Calculated properties

crystal & symmetry & case & method & remark & result \\
\hline
unfunctionalized MgO(100) & - & ordered monolayer of the sulfonic acid C10H5F17O3S (R-SO3H → RSO3* + H*, R = 1H,1H,2H,2H-perfluorodecyl, H* on a surface anion), 3.79 molecules per nm², 2 per cell & rev-vdW-DF2 & this kind of calculation missed its lab check; such tilts were far too large & tail tilt ⟨θ⟩ from the surface normal 24.5 degrees \\
low quartz (silicon dioxide) & - & C-vacancy pair (C$_{\mathrm{Si}}$–V$_{\mathrm{O}}$), net spin 0 μB at charge +2 and 1 μB at charge +1, in a metastable form at charge +1 & r²SCAN & one charge is never the lowest (negative U); an unsure charge correction; this method missed its lab check & double donor level (2+/+) above E$_v$ 3.50 eV; double donor level (2+/+) below E$_c$ 3.11 eV \\
an O vacancy with added H near the interface of amorphous Al2O3 on SnO(001) & - & 1.1 Å into the amorphous Al2O3 from interface 1 & HSE06+D3(BJ) & one site in one model; a nearby site is lower; a lower state of another sort isn't counted; not checked against measurements & H binding energy at fixed charge state q = +1 (free-atom reference, positive = bound) 4.02 eV; energy cost of removing the bound H as a free atom with the Fermi energy at the valence band edge E$_v$ of SnO 3.31 eV; E$_b$ vs. free H atom (E$_F$ = E$_v$ + E$_g$/2 in SnO, > 0 if bound) 3.19 eV; binding energy with respect to free atomic hydrogen for a Fermi level at the SnO conduction-band edge (positive means favourable) 3.07 eV \\
monoclinic zirconium dioxide & P2$_1$/c & N-Sr pair (N$_{\mathrm{O}}$–Sr$_{\mathrm{Zr}}$), charge +3, at a 3-fold site of O, C1 symmetry, local vibrational mode: the 2nd highest of 2, an asymmetric O-N-O stretch & r²SCAN & its lab check passed, but had no case like this & mode frequency (harmonic) 1204 cm^-1; harmonic LVM frequency (defect nitrogen as ¹⁵N instead of ¹⁴N) 1180 cm^-1; harmonic vibrational frequency with ¹⁸O substituted for ¹⁶O at an O site 1.27 Å from the defect N atom 1182 cm^-1 \\